the gas-phase dissociative ionization e⁻ + Ti(NMe2)(OH) → Ti(NMe2) + OH⁺ + 2 e⁻
functional: ωB97M-V//ωB97X-D3(BJ)
remark: not checked against measurements; a ground state's spin is unsure
minimum energy thermochemically required for the reaction at 0 K: 18.20 eV

SeO + Cl⁺ + 2e⁻ channel in the electron ionization of gas-phase SeOCl
functional: r²SCAN-D4//ωB97X-D3(BJ)
remark: not checked against measurements
minimum energy thermochemically required for the reaction at 0 K: 15.43 eV

dissociative electron capture by gaseous P(SH)2 to form the P(SH)⁻ anion and neutral SH
functional: B2GP-PLYP-D3(BJ)//ωB97X-D3(BJ)
remark: not checked against measurements
minimum energy thermochemically required for the reaction at 0 K: 1.44 eV

gas-phase electron-impact dissociative ionization e + SnHI → SnI⁺ + H + 2e
functional: B2GP-PLYP-D3(BJ)//ωB97X-D3(BJ)
remark: not checked against measurements
minimum energy thermochemically required for the reaction at 0 K: 9.31 eV

gas-phase dissociative electron attachment e⁻ + BHMeCl → BHMe + Cl⁻
functional: r²SCAN-D4//ωB97X-D3(BJ)
remark: not checked against measurements
minimum energy thermochemically required for the reaction at 0 K: 1.67 eV

gas-phase ion-pair formation e⁻ + C3H8 → iPr⁺ + H⁻ + e⁻, parent molecule: propane
functional: ωB97M-V//ωB97X-D3(BJ)
remark: not checked against measurements
minimum energy thermochemically required for the reaction at 0 K: 10.61 eV

gas-phase electron-impact dissociative ionization e + SiH3O → SiH3⁺ + O + 2e, parent molecule: siloxy radical
functional: ωB97M-V//ωB97X-D3(BJ)
remark: not checked against measurements
minimum energy thermochemically required for the reaction at 0 K: 12.63 eV

gas-phase ion-pair formation e⁻ + CpH → Cp⁺ + H⁻ + e⁻, parent molecule: cyclopentadiene
functional: ωB97M-V//ωB97X-D3(BJ)
remark: not checked against measurements
minimum energy thermochemically required for the reaction at 0 K: 10.99 eV